| Crystal | Space group | System | Theory | Remark | Result |
|---|---|---|---|---|---|
| Fe$_{2}$Cu$_{3}$Ge | P6$_{3}$/mmc, no. 194 | - | PBEsol | doubtful: two programs disagree under PBEsol | extinction coefficient at 589 nm 3.650 |
| CuCd$_{2}$GaTe$_{4}$ | Pmn2$_{1}$, no. 31 | - | M11 | doubtful | extinction coefficient at 589 nm 0.000 |
| TiTaCr2N4 | Pmm2 | at 4.5 GPa | r²SCAN | doubtful: two programs disagree under PBEsol | extinction coefficient at 589 nm 2.503; extinction coefficient at 193 nm 1.608 |
| In$_{2}$GaP$_{2}$As | Immm, no. 71 | at 20 GPa | TASK | doubtful | extinction coefficient at 589 nm 0.705 |
| PdAuSn | F$\bar{4}$3m, no. 216 | - | r²SCAN | - | extinction coefficient at 589 nm 2.915; extinction coefficient at 193 nm 1.601 |
| YFeGa | P4/nmm, no. 129 | - | PBEsol | doubtful: two programs disagree under PBEsol | extinction coefficient at 589 nm 2.756 |
| orthorhombic GeS | Pnma, no. 62 | +3.6% shear strain between [010] and [001] | rev-vdW-DF2 | doubtful | extinction coefficient at 589 nm 1.059 |
| Au$_{2}$Cu | Fmmm, no. 69 | I4/mmm order | r²SCAN | - | extinction coefficient at 589 nm 3.024; extinction coefficient at 193 nm 1.513 |